## amorphous Ga-Zn oxide (Ga:Zn = 5:1), Ga atom (bonded to 4 O; 2.34 Å from the defect) at interstitial H (charge +1; as a hydroxyl; nearest metals Ga at 2.3 Å, Ga at 2.4 Å, Ga at 2.6 Å, Zn at 2.6 Å and Ga at 3.1 Å)
r2SCAN results
remark: not checked against measurements; a learned potential made the glass; without the cell's charged background, about 0.2 eV higher per unit of positive charge; with the core hole its sign may differ
Ga 1s binding energy shift without final-state effects, relative to the Ga average in the defect-free film: 0.31 eV
ΔE_B(Ga 1s, initial state) with respect to the same site in the defect-free cell: 0.27 eV

## amorphous In-Ga oxide (In:Ga = 1:5), Ga atom (bonded to 4 O; 3.75 Å from the defect) at an O vacancy with one H 2.9 Å away (charge -1; as H on metal; the missing O was bonded to 4 Ga; the metals nearest to the vacant site are Ga at 1.4 Å, Ga at 1.5 Å, Ga at 2.4 Å, Ga at 3.5 Å and Ga at 3.8 Å)
r2SCAN results
remark: not checked against measurements; a learned potential made the glass; metals trap two of the electrons, and in HSE06 such forms are almost never as stable as charge +1; without the cell's charged background, about 0.2 eV higher per unit of positive charge; with the core hole its sign may differ
Ga 1s binding energy shift without final-state effects, relative to the Ga average in the defect-free film: 0.02 eV
ΔE_B(Ga 1s, initial state) with respect to the same site in the defect-free cell: -0.11 eV

## amorphous In-Ga mixed oxide with a molar In-to-Ga ratio of 1:2, Ga atom (bonded to 4 O; 3.57 Å from the defect) at interstitial H (charge -1; as H on metal; nearest metals Ga at 1.7 Å, In at 2.1 Å, Ga at 2.5 Å, Ga at 3.1 Å and Ga at 3.4 Å)
r2SCAN results
remark: not checked against measurements; a learned potential made the glass; usually not the lowest form at this charge; without the cell's charged background, about 0.2 eV higher per unit of positive charge; with the core hole its sign may differ
Ga 1s binding energy shift without final-state effects, relative to the Ga average in the defect-free film: 0.02 eV
ΔE_B(Ga 1s, initial state) with respect to the same site in the defect-free cell: -0.02 eV

## a-InGaZnO (In:Ga:Zn = 2:3:1), Ga atom (neighbours O at 1.82, 1.82, 1.85 and 1.88 Å; nearest metal Zn at 2.95 Å; 2.29 Å from the defect) at interstitial H (charge +1; as a hydroxyl; nearest metals Ga at 2.3 Å, Ga at 2.5 Å, Ga at 2.5 Å, Ga at 2.9 Å and Zn at 3.0 Å)
r2SCAN results
remark: not checked against measurements; a learned potential made the glass; includes a lasting rearrangement of the glass; without the cell's charged background, about 0.2 eV higher per unit of positive charge; with the core hole its sign may differ
Ga 1s binding energy shift without final-state effects, relative to the Ga average in the defect-free film: 0.46 eV
ΔE_B(Ga 1s, initial state) with respect to the same site in the defect-free cell: 0.35 eV

## amorphous In-Ga oxide (In:Ga = 2:1), Ga atom (bonded to 5 O; 2.01 Å from the defect) at an O vacancy (charge +2; the missing O was bonded to 2 In and 1 Ga; nearest metals Ga at 2.0 Å, In at 2.3 Å, In at 2.5 Å, Ga at 2.7 Å and In at 3.0 Å)
r2SCAN results
remark: not checked against measurements; a learned potential made the glass; without the cell's charged background, about 0.2 eV higher per unit of positive charge; with the core hole its sign may differ
Ga 1s binding energy shift without final-state effects, relative to the Ga average in the defect-free film: -0.41 eV
ΔE_B(Ga 1s, initial state) with respect to the same site in the defect-free cell: -0.09 eV

## amorphous Ga2O3, Ga atom (bonded to 4 O; 3.32 Å from the defect) at an O vacancy with one H 2.3 Å away (charge -1; as H on metal; the missing O was bonded to 3 Ga; the metals nearest to the vacant site are Ga at 1.0 Å, Ga at 1.7 Å, Ga at 3.0 Å, Ga at 3.5 Å and Ga at 3.6 Å)
r2SCAN results
remark: not checked against measurements; a learned potential made the glass; metals trap two of the electrons; includes a lasting rearrangement of the glass; without the cell's charged background, about 0.2 eV higher per unit of positive charge; with the core hole its sign may differ
Ga 1s binding energy shift without final-state effects, relative to the Ga average in the defect-free film: 0.40 eV
ΔE_B(Ga 1s, initial state) with respect to the same site in the defect-free cell: -0.06 eV

## amorphous In-Ga-Zn oxide (In:Ga:Zn = 3:2:1), Ga atom (neighbours O at 1.83, 1.85 and 1.91 Å; H at 1.59 Å; nearest metal Zn at 3.08 Å; 1.59 Å from the defect) at interstitial H (charge -1; as H on metal; nearest metals Ga at 1.6 Å, In at 2.3 Å, Zn at 2.7 Å, In at 2.8 Å and In at 3.3 Å)
r2SCAN results
remark: not checked against measurements; a learned potential made the glass; usually not the lowest form at this charge; without the cell's charged background, about 0.2 eV higher per unit of positive charge; with the core hole its sign may differ
Ga 1s binding energy shift without final-state effects, relative to the Ga average in the defect-free film: 0.02 eV
ΔE_B(Ga 1s, initial state) with respect to the same site in the defect-free cell: -0.32 eV

## amorphous Ga-Zn mixed oxide with a molar Ga-to-Zn ratio of 2:1, Ga atom (bonded to 4 O; 3.73 Å from the defect) (the lower in shift of 2 such) at an O vacancy holding one H (charge -1; as H on metal; the missing O was bonded to 3 Ga; nearest metals Ga at 1.6 Å, Ga at 1.7 Å, Ga at 2.2 Å, Zn at 3.3 Å and Ga at 3.5 Å)
r2SCAN results
remark: not checked against measurements; a learned potential made the glass; metals trap two of the electrons; without the cell's charged background, about 0.2 eV higher per unit of positive charge; with the core hole its sign may differ
Ga 1s binding energy shift without final-state effects, relative to the Ga average in the defect-free film: -0.14 eV
ΔE_B(Ga 1s, initial state) with respect to the same site in the defect-free cell: -0.10 eV

## amorphous Ga-Zn oxide (Ga:Zn = 1:2), Ga atom (bonded to 4 O; 3.43 Å from the defect) at an O vacancy (charge +2; the missing O was bonded to 1 Ga and 2 Zn; nearest metals Zn at 2.3 Å, Zn at 2.6 Å, Ga at 2.9 Å, Zn at 3.1 Å and Zn at 3.1 Å)
r2SCAN results
remark: not checked against measurements; a learned potential made the glass; without the cell's charged background, about 0.2 eV higher per unit of positive charge; with the core hole its sign may differ
Ga 1s binding energy shift without final-state effects, relative to the Ga average in the defect-free film: -0.05 eV
ΔE_B(Ga 1s, initial state) with respect to the same site in the defect-free cell: 0.04 eV

## a-InGaZnO (In:Ga:Zn = 1:4:1), Ga atom (bonded to 4 O; to 6 O without the defect; 2.00 Å from the defect) at an O vacancy (charge 0; the missing O was bonded to 3 Ga; nearest metals Ga at 1.4 Å, Ga at 1.7 Å, Ga at 2.0 Å, Ga at 3.3 Å and Ga at 3.7 Å)
r2SCAN results
remark: not checked against measurements; a learned potential made the glass; includes a lasting rearrangement of the glass; with the core hole its sign may differ
Ga 1s binding energy shift without final-state effects, relative to the Ga average in the defect-free film: 0.43 eV
ΔE_B(Ga 1s, initial state) with respect to the same site in the defect-free cell: 0.60 eV

## amorphous In-Ga mixed oxide with a molar In-to-Ga ratio of 1:1, Ga atom (bonded to 6 O; 3.62 Å from the defect) at interstitial H (charge -1; as H on metal; nearest metals In at 1.8 Å, In at 2.1 Å, Ga at 2.7 Å, In at 3.2 Å and Ga at 3.4 Å)
r2SCAN results
remark: not checked against measurements; a learned potential made the glass; usually not the lowest form at this charge; includes a lasting rearrangement of the glass; without the cell's charged background, about 0.2 eV higher per unit of positive charge; with the core hole its sign may differ
Ga 1s binding energy shift without final-state effects, relative to the Ga average in the defect-free film: -0.05 eV
ΔE_B(Ga 1s, initial state) with respect to the same site in the defect-free cell: 0.22 eV

## a-InGaZnO (In:Ga:Zn = 1:3:6), Ga atom (with a share of the trapped electrons; neighbours O at 1.89, 1.90 and 2.04 Å; nearest metal Zn at 2.61 Å; 1.52 Å from the defect) at an O vacancy (charge 0; the missing O was bonded to 2 Ga and 2 Zn; nearest metals Ga at 1.5 Å, Zn at 1.6 Å, Zn at 2.3 Å, Ga at 2.7 Å and Ga at 3.5 Å)
r2SCAN results
remark: not checked against measurements; a learned potential made the glass; with the core hole its sign may differ
Ga 1s binding energy shift without final-state effects, relative to the Ga average in the defect-free film: 0.40 eV
ΔE_B(Ga 1s, initial state) with respect to the same site in the defect-free cell: -0.11 eV

## amorphous In-Ga mixed oxide with a molar In-to-Ga ratio of 3:1, Ga atom (bonded to 5 O; 3.75 Å from the defect) at an O vacancy holding one H (charge +1; as H on metal; the missing O was bonded to 3 In and 1 Ga; nearest metals In at 2.0 Å, In at 2.1 Å, Ga at 2.1 Å, In at 2.7 Å and Ga at 3.7 Å)
r2SCAN results
remark: not checked against measurements; a learned potential made the glass; without the cell's charged background, about 0.2 eV higher per unit of positive charge; with the core hole its sign may differ
Ga 1s binding energy shift without final-state effects, relative to the Ga average in the defect-free film: -0.28 eV
ΔE_B(Ga 1s, initial state) with respect to the same site in the defect-free cell: 0.07 eV

## a-InGaZnO (In:Ga:Zn = 2:1:2), Ga atom (bonded to 4 O; 3.36 Å from the defect) at an O vacancy with one H 2.2 Å away (charge -1; as H on metal; the missing O was bonded to 3 In and 1 Ga; the metals nearest to the vacant site are Ga at 1.6 Å, In at 2.2 Å, In at 2.5 Å, In at 2.5 Å and Ga at 3.4 Å)
r2SCAN results
remark: not checked against measurements; a learned potential made the glass; it may ionize in a larger cell; metals trap two of the electrons, and in HSE06 such forms are almost never as stable as charge +1; without the cell's charged background, about 0.2 eV higher per unit of positive charge; with the core hole its sign may differ
Ga 1s binding energy shift without final-state effects, relative to the Ga average in the defect-free film: -0.41 eV
ΔE_B(Ga 1s, initial state) with respect to the same site in the defect-free cell: -0.27 eV

## a-InGaZnO (In:Ga:Zn = 5:1:6), Ga atom (bonded to 4 O; 3.74 Å from the defect) at an O vacancy holding one H (charge +1; as H on metal; the missing O was bonded to 4 Zn; nearest metals Zn at 1.9 Å, Zn at 1.9 Å, Zn at 1.9 Å, Zn at 2.2 Å and Ga at 3.4 Å)
r2SCAN results
remark: not checked against measurements; a learned potential made the glass; without the cell's charged background, about 0.2 eV higher per unit of positive charge; with the core hole its sign may differ
Ga 1s binding energy shift without final-state effects, relative to the Ga average in the defect-free film: 0.47 eV
ΔE_B(Ga 1s, initial state) with respect to the same site in the defect-free cell: 0.07 eV

## amorphous Ga-Zn mixed oxide with a molar Ga-to-Zn ratio of 1:1, Ga atom (bonded to 5 O; 3.93 Å from the defect) at an O vacancy (charge +2; the missing O was bonded to 2 Ga and 1 Zn; nearest metals Ga at 2.7 Å, Ga at 3.2 Å, Ga at 3.3 Å, Zn at 3.4 Å and Ga at 3.5 Å)
r2SCAN results
remark: not checked against measurements; a learned potential made the glass; includes a lasting rearrangement of the glass; without the cell's charged background, about 0.2 eV higher per unit of positive charge; with the core hole its sign may differ
Ga 1s binding energy shift without final-state effects, relative to the Ga average in the defect-free film: 0.07 eV
ΔE_B(Ga 1s, initial state) with respect to the same site in the defect-free cell: 0.06 eV

## a-InGaZnO (In:Ga:Zn = 1:3:2), Ga atom (bonded to 4 O; 3.96 Å from the defect) at an O vacancy holding one H (charge +1; as H on metal; the missing O was bonded to 2 Ga and 1 Zn; nearest metals Ga at 1.8 Å, Zn at 2.0 Å, Ga at 2.8 Å, Zn at 3.3 Å and Ga at 3.5 Å)
r2SCAN results
remark: not checked against measurements; a learned potential made the glass; includes a lasting rearrangement of the glass; without the cell's charged background, about 0.2 eV higher per unit of positive charge; with the core hole its sign may differ
Ga 1s binding energy shift without final-state effects, relative to the Ga average in the defect-free film: 0.00 eV
ΔE_B(Ga 1s, initial state) with respect to the same site in the defect-free cell: -0.11 eV

## a-InGaZnO (In:Ga:Zn = 1:1:4), Ga atom (bonded to 4 O; 3.11 Å from the defect) at an O vacancy with one H 3.0 Å away (charge -1; as H on metal; the missing O was bonded to 1 In and 2 Zn; the metals nearest to the vacant site are In at 1.5 Å, Zn at 1.7 Å, Zn at 2.6 Å, Ga at 3.1 Å and Zn at 3.1 Å)
r2SCAN results
remark: not checked against measurements; a learned potential made the glass; metals trap two of the electrons, and in HSE06 such forms are almost never as stable as charge +1; without the cell's charged background, about 0.2 eV higher per unit of positive charge; with the core hole its sign may differ
Ga 1s binding energy shift without final-state effects, relative to the Ga average in the defect-free film: 0.19 eV
ΔE_B(Ga 1s, initial state) with respect to the same site in the defect-free cell: 0.10 eV

## a-InGaZnO (In:Ga:Zn = 1:2:1), Ga atom (bonded to 4 O; 2.93 Å from the defect) (the higher in shift of 2 such) at an O vacancy holding one H (charge -1; as H on metal; the missing O was bonded to 2 Ga and 1 Zn; nearest metals Ga at 1.4 Å, Ga at 2.1 Å, Zn at 2.6 Å, Ga at 2.9 Å and Ga at 3.1 Å)
r2SCAN results
remark: not checked against measurements; a learned potential made the glass; it may ionize in a larger cell; metals trap two of the electrons, and in HSE06 such forms are almost never as stable as charge +1; without the cell's charged background, about 0.2 eV higher per unit of positive charge; with the core hole its sign may differ
Ga 1s binding energy shift without final-state effects, relative to the Ga average in the defect-free film: 0.06 eV
ΔE_B(Ga 1s, initial state) with respect to the same site in the defect-free cell: -0.02 eV

## amorphous InGaZnO₄ with a low mass density of 5.24 g cm⁻³, Ga atom (neighbours O at 1.80, 1.84, 1.85 and 1.91 Å; nearest metal In at 3.11 Å; 3.76 Å from the defect) at interstitial H (charge +1; as a hydroxyl; nearest metals Ga at 2.4 Å, Ga at 2.6 Å, In at 2.8 Å, In at 3.1 Å and Zn at 3.3 Å)
r2SCAN results
remark: not checked against measurements; a learned potential made the glass; includes a lasting rearrangement of the glass; without the cell's charged background, about 0.2 eV higher per unit of positive charge; with the core hole its sign may differ
Ga 1s binding energy shift without final-state effects, relative to the Ga average in the defect-free film: 0.29 eV
ΔE_B(Ga 1s, initial state) with respect to the same site in the defect-free cell: 0.53 eV